Ge dangling bond (backed by three O) with added OH near the interface of GeO2 on Ge(001), 3.6 Å from interface 2 on the amorphous GeO$_2$ side | HISS (remark: one site in one model; a nearby site is lower; a lower state of another sort isn't counted; the site was built around H, so may be tight; a lower structure may be missing; not checked against measurements) | passivation reaction energy (negative if exothermic) exchanging atoms with O2 molecules and H2 molecules (Fermi level at mid-gap of Ge) -4.24 eV | passivation reaction energy (negative if exothermic) from H2O, releasing 1/2 H2 (Fermi level at mid-gap of Ge) -1.48 eV
Ge dangling bond (backed by two Si and one Ge) with added OH near the interface of SiO2 on relaxed Si0.25Ge0.75(001), 0.9 angstroms inside the Si$_{0.25}$Ge$_{0.75}$ from interface 1 | HISS (remark: one site in one model; the site was built around H, so may be tight; a lower structure may be missing; not checked against measurements) | passivation reaction energy (negative if exothermic) exchanging atoms with O2 molecules and H2 molecules (Fermi level at mid-gap of Si0.25Ge0.75) -3.64 eV | passivation reaction energy (negative if exothermic) from H2O, releasing 1/2 H2 (Fermi level at mid-gap of Si0.25Ge0.75) -0.88 eV
N vacancy with added OH near the interface of Si3N4 on the polar faces of GaN, interface 1, GaN (0001) (Ga face)/amorphous Si$_3$N$_4$, d = 1.2 Å into the Si$_3$N$_4$ | DFT-r2SCAN (remark: one site in one model; the passivant doesn't stay bonded at the defect; not checked against measurements) | passivation reaction energy (negative if exothermic) exchanging atoms with O2 molecules and H2 molecules (Fermi level at mid-gap of GaN) -6.01 eV | passivation reaction energy (negative if exothermic) from H2O, releasing 1/2 H2 (Fermi level at mid-gap of GaN) -3.53 eV